Calculated properties

According to PBEsol on rescaled r²SCAN geometries, the substitutional-interstitial Mo-H pair (Mo on the Ru site) in Ru (ruthenium) in P63/mmc (96-site supercell) (remark: not checked against measurements) has a binding energy (most stable structure identified, positive for attraction and negative for repulsion) of 0.044 eV.
According to PBEsol on rescaled r²SCAN geometries, the complex of two tungsten atoms replacing two copper atoms in Cu (copper) in Fm-3m (108-site supercell) (remark: the same calculation in r2SCAN missed its lab check on indium's pairs in Cu and Ag; the interaction reaches far, so further shells and periodic images may matter) has a binding energy (most stable structure identified, positive for attraction and negative for repulsion) of 0.994 eV.